Simulation summary

At the r²SCAN+rVV10 level, an F atom (bonded to N; one of 3 alike) of intact adsorbed NF3 on bare TiN(100) (coverage 0.86 per nm²) (remark: at best metastable, as a reacted form is lower) shows a bonded F–N distance of 1.39 Å and a vertical position with respect to the top non-H surface atom prior to adsorption of 2.8 Å.